Calculated properties

r2SCAN+rVV10 predicts that TlMgScCl6 (P-31c) has an electrons per atom (filled shells, Tl 6s) of 2.0, a band centre from the valence band top (filled shells, Tl 6s) of -2.71 eV, an electrons per atom (filled shells, Tl 6p) of 0.7, an electrons per atom (filled shells, Sc 3d) of 1.5, an electrons per atom (filled shells, Cl 3p) of 5.6 and a band centre from the valence band top (filled shells, Cl 3p) of -2.10 eV.